## GeTe (space group P63mc)
optB86b-vdW results
formation energy: -0.08 eV/atom
measured: GeTe (R3m): formation enthalpy -7.8 kcal/mol (298 K)

## GdHfH4 (space group P4/mmm)
r²SCAN results
formation energy: -0.63 eV/atom

## TbBiNb₂O₈ (space group No. 3)
r²SCAN results
formation energy: -2.88 eV/atom

## Ba₃Au₂Sc₂O₅ (space group No. 139)
r²SCAN results
formation energy: -2.76 eV/atom

## BiOBrCl₂ (space group No. 12)
r²SCAN+rVV10 results
formation energy: -0.91 eV/atom

## BaLaIn₂ (space group No. 44)
r²SCAN results
formation energy: -0.57 eV/atom

## Sr₄H₄I₃Br (space group No. 25)
r²SCAN+rVV10 results
formation energy: -1.44 eV/atom

## Li₂TaN₂ (space group No. 164)
r²SCAN+rVV10 results
formation energy: -1.04 eV/atom

## Li₃MgPd₂Ge₂ (space group No. 166)
r²SCAN results
formation energy: -0.51 eV/atom

## sodium hydrogen sulfide (NaSH) (space group No. 36)
r²SCAN+rVV10 results
formation energy: -0.79 eV/atom
measured: NaSH (R-3m): formation enthalpy -56.5 kcal/mol, or -0.817 eV/atom (298 K)

## LiLaSn (space group F-43m)
r²SCAN results
formation energy: -0.60 eV/atom

## Li2HgSBr2 (space group Cmc21)
r²SCAN+rVV10 results
formation energy: -1.21 eV/atom

## RbLaTi₂O₆ (space group No. 38)
r²SCAN results
formation energy: -3.30 eV/atom

## DyZrB₄ (space group No. 191)
r²SCAN results
formation energy: -0.87 eV/atom

## Mg2PbXe (space group R-3m)
r²SCAN results
formation energy: 0.17 eV/atom

## 1T-titanium ditelluride (space group No. 164)
LDA results
formation energy: -0.72 eV/atom
measured: formation enthalpy -50.9 kcal/mol

## thallium(I) oxide (Tl₂O) (space group No. 166)
r²SCAN results
formation energy: -0.66 eV/atom
measured: formation enthalpy -178 kJ/mol (hexagonal, 298 K)

## TlCuSe₂ (space group No. 115)
r²SCAN+rVV10 results
formation energy: -0.28 eV/atom
measured: TlCuSe2 (I-42d): formation enthalpy -97.2 kJ/mol (298 K, EMF)

## NaScIn₂F₆ (space group No. 225)
r²SCAN+rVV10 results
formation energy: -3.02 eV/atom

## La₃Au₃Sb₄ (space group No. 220)
r²SCAN+rVV10 results
formation energy: -1.09 eV/atom

## RhTe6Cl3 (space group R-3c)
r²SCAN+D4 results
formation energy: -0.48 eV/atom

## Pd₃Cu₂Ge₄ (space group No. 194)
r²SCAN results
formation energy: -0.14 eV/atom

## NaLaNb4O12 (space group Pmm2)
r²SCAN results
formation energy: -3.02 eV/atom

## Cu₂AgAu₇AlO₂ (space group No. 156)
r²SCAN+rVV10 results
formation energy: -0.70 eV/atom

## NaYIr₄ (space group No. 216)
r²SCAN results
formation energy: -0.43 eV/atom

## LiLuF4 (space group I41/a)
r²SCAN results
formation energy: -4.01 eV/atom

## potassium calcium iodide (KCaI₃) (space group No. 63)
r²SCAN+rVV10 results
formation energy: -1.80 eV/atom

## lanthanum diselenide (LaSe₂) (space group No. 129)
r²SCAN+rVV10 results
formation energy: -2.01 eV/atom

## Zn2GeSe4 (space group I-4)
r²SCAN results
formation energy: -0.61 eV/atom

## CaAcSb (space group I4/mmm)
GGA-PBEsol results
formation energy: -0.89 eV/atom

## potassium sodium hexafluorosilicate (KNaSiF₆) (space group No. 216)
r²SCAN results
formation energy: -3.37 eV/atom

## Cs₂TlBiF₆ (space group No. 225)
r²SCAN+rVV10 results
formation energy: -2.63 eV/atom